Simulation summary

Compound  Space group  Case  Functional  Remark  Result
aniline adsorbed on β-Si3N4(10-10) with 4.5 NH2 and 4.5 NH per nm²  -  adsorbed without dissociation, 0.76/nm²  RPBE-D3//r2SCAN+rVV10  not checked against measurements  E_ad (negative values indicate attraction to the surface) -0.88 eV
clean (110) surface of molybdenum  -  F atom (bonded to Ta, and to Mo of the surface; one of 3 alike) of intact adsorbed TaF5, surface coverage 0.89 nm⁻²  r2SCAN+rVV10  partly dissociated, with a bond stretched by over 18%  F–Ta bond length 1.98 Å; length of the F-Mo bond to the substrate 2.25 Å; z coordinate relative to the highest non-hydrogen atom of the slab without adsorbate 2.3 Å
indium gallium oxide (amorphous, 3 In per 1 Ga)  -  O atom (bonded to 3 In and 1 Ga; 2.90 Å from the defect) (the lower in coupling of 2 such) at an O vacancy (charge 0; the missing O was bonded to 3 In and 1 Ga; nearest metals Ga at 1.6 Å, In at 2.0 Å, In at 2.3 Å, In at 2.7 Å and Ga at 3.4 Å)  HSE06 on r2SCAN geometries  such values missed their lab check; a learned potential made the glass; it may ionize in a larger cell  ¹⁷O quadrupolar coupling constant C_Q -3.19 MHz
4H-SiC  P63mc  Cl on C's site next to Ti on Si's site, 4H polytype, charge 0, spin 1/2, on the quasi-cubic site of C and the quasi-cubic site of Si, about Cs symmetry, nucleus: Si with 3 C at 1.82 to 1.84 Å and 1 Cl at 2.24 Å, 3.84 Å from the atom with the most spin, mean of 2 alike  PBEsol on HSE06 geometries  the ground state is unsure  local spin population from Voronoi analysis 0.017 electrons